DFT results

bare α-quartz SiO₂(0001), closed by siloxane bridges, band of the antisymmetric Si-O stretch of O bonded to two Si (one mode per cell) at the reacting site after the step SiMe3(NMe2) → SiMe3* + NMe2*, cell covering 1.4 square nanometres; DFT-PBEsol (remark: such values missed their lab check in r2SCAN+rVV10; the product may have lower forms); harmonic normal-mode frequency 1062 cm⁻¹